## InGa3Al2P6 (P-4m2)
PBE0@PBE results
calculated bandgap: 2.75 eV

## ScInO3 (R3c), (0001) in-plane biaxial strain of +2.4%
PBEsol0 results
calculated bandgap: 4.86 eV

## CeRu2Si2 (I4/mmm), -1.5% (001) biaxial strain, out-of-plane dimension fixed
PBE results
calculated bandgap: 0.00 eV
measured: unstrained CeRu2Si2 (tetragonal, I4/mmm): band gap = 0 eV (a metal, no gap)

## HfSiO4 (Cmmm), pressurized to 3 GPa
PBE0@PBE results
calculated bandgap: 4.52 eV
measured: HfSiO4 (amorphous) at ambient pressure: band gap = 6.0 eV

## MoNbSe4 (P-6m2), pressurized to 6 GPa
GFN1-xTB (tight binding) results
calculated bandgap: 0.00 eV

## WMoO6 (P4mm), -2.4% biaxial strain in the (001) plane, other dimensions held
LDA results
remark: doubtful: the gap is so narrow that the bands may be crossed or inverted
calculated bandgap: 0.13 eV

## VTa2NbN4 (P3m1)
rev-vdW-DF2 results
calculated bandgap: 0.00 eV

## Ba2LaNbO6 (Fm-3m)
PBEsol results
calculated bandgap: 3.08 eV

## ordered Hg0.5Zn0.5S0.5Se0.5 (R3m), (0001) in-plane biaxial strain of +1%
PBE results
calculated bandgap: 0.00 eV

## CuAlW2O8 (P2), at the lattice parameters of CuGaW2O8
HSE06 results
calculated bandgap: 1.56 eV

## TaVS5 (I4mm)
PW91 results
calculated bandgap: 0.00 eV

## InGa2Al3As6 (Pm), sheared by +3% between the [010] and [001] axes
HSE06@PBE results
calculated bandgap: 1.44 eV

## ordered In0.25Ga0.75Se0.75S0.25 (P3m1), +1.5% [0001] uniaxial strain
PBE0 results
calculated bandgap: 2.46 eV

## CrOCl, sheet
PBE results
calculated bandgap: 0.72 eV

## Ba2Zn3As2O2 (I4/mmm), (100) in-plane biaxial strain of +3%
PBEsol results
calculated bandgap: 0.00 eV

## ordered GaTe0.25Se0.25S0.5, sheet, both in-plane lattice constants changed by +1%
PBE0@PBE results
calculated bandgap: 2.86 eV